At the HSE06@PBE level, LaYAl2O6 (space group R32, no. 155) (ε_biax = -1.5% in the (0001) plane, all other strains zero) shows a computed lowest direct bandgap of 6.677 eV.
According to vdW-DF-cx, B5AlN6 (space group P31m, no. 157) has a computed lowest direct bandgap of 5.164 eV.
According to GW (G0W0 from PBEsol), 4H-carborundum (space group P63mc, no. 186) has a computed lowest direct bandgap of 4.282 eV. Experimentally, SiC (3C, F-43m) has a smallest direct gap of 6.0 eV (298 K).
At the PBE+D3 level, rock-salt NaF (space group Fm-3m) shows a computed lowest direct bandgap of 6.627 eV. Experiment gives it a band gap of 11.6 eV (NaCl structure).
According to HSE06@PBE, Li2PtF6 (space group P42/mnm) has a computed lowest direct bandgap of 4.757 eV.
According to vdW-DF-cx, ordered PbHf0.5Zr0.5O3 (space group R3m, no. 160) has a computed lowest direct bandgap of 3.014 eV.
At the LDA level, ordered W0.5Mo0.5SeTe (space group P3m1, no. 156) shows a computed lowest direct bandgap of 1.205 eV.
At the PBEsol level, Sr2BiNbO6 (space group Pmm2, no. 25) (keeping the Ba2BiNbO6 lattice) shows a computed lowest direct bandgap of 2.110 eV.
According to GW (G0W0 from PBE), anatase-type tin(IV) oxide has a computed lowest direct bandgap of 3.528 eV. Experiment gives SnO2 (P42/mnm) a band gap of 3.5 eV (approximate).
At the PBEsol level, a sheet of GeTe (+3% biaxial strain in its plane) shows a computed lowest direct bandgap of 0.926 eV.
According to HSE06@PBE, a free-standing 2D crystal of ordered W0.5Mo0.5Se0.75S0.25Te (in-plane ε_xx = ε_yy = +1.5%) has a computed lowest direct bandgap of 1.577 eV.
According to GW (G0W0 from PBE), HfSnO4 (space group Cmmm, no. 65) (-2.25% (001) biaxial strain) has a computed lowest direct bandgap of 4.275 eV.
At the HSE06@PBE level, ordered As2S2Te0.5Se0.5 (space group Imm2, no. 44) (-3% [100] uniaxial strain) shows a computed lowest direct bandgap of 2.144 eV.
According to PBE0@PBE, CdSnO2 (space group P4mm, no. 99) has a computed lowest direct bandgap of 2.437 eV.
According to PBE, HfZrSe4 (space group Pmmn) has a computed lowest direct bandgap of 0.293 eV.
According to r²SCAN+D3(BJ), TiCl4 (tetrachlorotitanium) (space group C2/c, no. 15) has a computed lowest direct bandgap of 2.741 eV.
According to r²SCAN+D3(BJ), In8Se5S3 (space group Cm) has a computed lowest direct bandgap of 1.031 eV.
According to HSE06@PBE, Ga2SiO5 (space group Pnnm, no. 58) (-0.5% (010) biaxial strain) has a computed lowest direct bandgap of 5.027 eV.
At the PBEsol level, ordered Ba0.5Ca0.5Hf0.5Zr0.5O3 (space group I-4, no. 82) (-0.5% (100) biaxial strain) shows a computed lowest direct bandgap of 3.883 eV.
At the HSE06 level, a free-standing 2D crystal of Bi3In2GaSe6Te3 shows a computed lowest direct bandgap of 1.507 eV.
At the HSE06@PBE level, Ga3NO3 (space group R-3m, no. 166) (-1% [11-20] uniaxial strain) shows a computed lowest direct bandgap of 3.076 eV.
According to HSE06, SnC3O8 (space group C2, no. 5) (keeping the GeC3O8 lattice) has a computed lowest direct bandgap of 5.056 eV.
At the PBE level, ordered MgS0.5Se0.375Te0.125 (space group P3m1, no. 156) (ε_biax = +2.25% in the (0001) plane, all other strains zero) shows a computed lowest direct bandgap of 1.294 eV.
At the PBEsol level, Mg3ZnO4 (space group P3m1) shows a computed lowest direct bandgap of 2.003 eV.